Simulation summary

Compound	Space group	Functional	Energy of formation [eV per atom]
Y2Si2O7 (YPS)	C2/c, No. 15	r2SCAN+rVV10	-3.5
Sc5Se6S2	P21, No. 4	DFT (r2SCAN)	-1.9
CsC5	C2/m, No. 12	r2SCAN+rVV10	0.0
BaPdCl4	Cmc21, No. 36	hybrid DFT (HSE06)	-1.7
LiMnSe2	P-3m1, No. 164	DFT (r2SCAN)	-1.0
Hf16Ni31HgAl16	I-43m, No. 217	DFT (r2SCAN)	-0.6
Mg2SnO4 (magnesium orthostannate)	Pnma, No. 62	hybrid DFT (HSE06)	-2.2
LiTlCa2O4	I4/mmm, No. 139	r2SCAN+rVV10	-2.3